Cu2S4SiSr (I222) / r2SCAN meta-GGA / crystal density 3.80 g/cm3 [experiment: Cu2S4SiSr (trigonal): density = 3.825 g/cm³ (from X-ray cell)]
AlCTa2 MAX phase (P63/mmc) / r2SCAN meta-GGA / average interband dielectric loss factor ε″ over the 800–2500 nm band 20
Sc6GeSb2Se3 (C2/m) / r2SCAN meta-GGA / unscreened plasma frequency 3.67 eV / Fermi-surface rms average of v_F 5.81 ×10⁵ m/s / ρ_0λ product 21.8 ×10⁻¹⁶ Ω m² / min. plasma freq. 3.52 eV / maximum plasma frequency 3.86 eV / resistivity × MFP along the best axis 20.2 ×10⁻¹⁶ Ω m²
CsRbPb2F6 (Amm2) / r2SCAN meta-GGA / Bader partial charge averaged over Cs sites 0.92 e / Bader partial charge averaged over Rb sites 0.91 e / Bader partial charge averaged over Pb sites 1.55 e / Bader partial charge averaged over F sites -0.82 e
CuPtRbSe3 (P21/m) / r2SCAN+rVV10 / heat of formation -0.6 eV per atom
C6H2Cl3NO2 (P-1) / r2SCAN+rVV10 / calculated direct band gap 2.68 eV
Cu4Ge3La2Si (P-4m2) / r2SCAN meta-GGA / average interband dielectric loss factor ε″ over the 800–2500 nm band 29
BaPd2Zn2 (I4/mmm) / r2SCAN meta-GGA / bulk elastic modulus 69 GPa